Calculated properties

PBEsol on r2SCAN geometries run on CW2 in P-31m, no. 162, point defect Co(W), rich limits from the elemental reference phases or the onset of spontaneous vacancy formation, neglecting secondary compound phases (remark: not checked against measurements) finished: heat of solution of bulk cobalt at the W-rich limit = 0.74 eV, heat of solution of bulk cobalt at the C-rich limit = 0.64 eV
scalar-relativistic CCSD(T) run on pair of neutral O and Ti atoms in vacuum, head-on approach along the lowest potential curve found, at the stated c.m. energy (remark: not checked against measurements) finished: apsis of the collision at 1000 eV = 0.3622 angstrom, apsis of the collision at 3000 eV = 0.2232 angstrom
r2SCAN+rVV10 run on gadolinium-doped wurtzite GaN (16.7% of cation sites), film orientation (0001), biaxial strain 0%, one Ga40Gd8N48 SQS, switching path: uniform, via layered hexagonal (remark: this method missed its lab check; real films switch at far lower fields) finished: forward intrinsic coercive field (maximum-slope estimate from the switching path) = 37.9 MV/cm, backward-switching intrinsic E_c, from the steepest gradient of the energy–polarization path = 37.7 MV/cm
DFT-PBEsol run on diamond C(111):H surface (one H per top-layer C), band of the umbrella of CH3 bonded to Si (mixed with the bend of CH bonded to three C; 2 modes per cell) at the reacting site after the step C-H* + SiMe3(NMe2) → C-SiMe3* + HNMe2, cell area 0.9 nm² (remark: not checked against measurements; the product may have lower forms; rough, from few k-points) finished: I_IR per cell (in-plane, x + y) = 17 km/mol
HSE06 on r2SCAN geometries run on amorphous form of InGaZnO4, O atom (bonded to 2 In, 1 Ga and 1 Zn; to 1 In, 1 Ga and 1 Zn without the defect; 2.93 Å from the defect) at an O vacancy (charge 0; the missing O was bonded to 1 Ga and 2 Zn; nearest metals Ga at 1.5 Å, Zn at 1.5 Å, Zn at 2.2 Å, Ga at 3.2 Å and Ga at 3.6 Å) (remark: such values missed their lab check; a learned potential made the glass) finished: oxygen-17 quadrupolar coupling C_Q = 2.34 MHz
ωB97M-V/SMD//B3LYP-D4 run on aqueous-phase Si–C bond cleavage by H2O in Si(OH)3-CH(SiH3)2 (SiC or SiCO cluster model), extra explicit H2O: 3, medium: pure water, mechanism: direct with no adduct, not the lowest path found (remark: this method missed its lab check) finished: largest free energy barrier at 25 °C measured from the reactants or any preceding minimum = 154.4 kJ/mol
DFT-r2SCAN run on polar orthorhombic (Pca21) ZrO2 with Ta on 12.5% of the cation sites and N on 6.25% of the anion sites, σ = 0, Zr28Ta4O60N4 SQS (one configuration), homogeneous P reversal through Pbcm, O anions traversing the metal planes (remark: not checked against measurements) finished: polarization reversal barrier = 129.3 meV per formula unit, ΔE(reversed − initial), same dopant site occupancy = 11.2 meV per formula unit, P_s along c (ΔP/2) = 67.2 μC/cm2
DFT-r2SCAN run on LiRhIn2 in Fm-3m (remark: not checked against measurements) finished: open Fermi surface sheets as a percentage of total Fermi surface area = 84 %, closed hole pockets, proportion of FS area = 16 %